Computed values

Within DFT (r2SCAN), Sc4Mg3Rh in P4/mmm is found to have a volume per atom of 21.6 Å^3/atom.

Within r2SCAN+rVV10, ordered AlSI0.5Cl0.5 in Cm is found to have a volume per atom of 27.6 Å^3/atom.

Pd2Pt3Zn3 in Immm was studied in DFT (r2SCAN), where its volume per atom equals 14.4 Å^3/atom.

Within DFT (r2SCAN), ZrRuIrSn in I-4m2 is found to have a volume per atom of 17.0 Å^3/atom.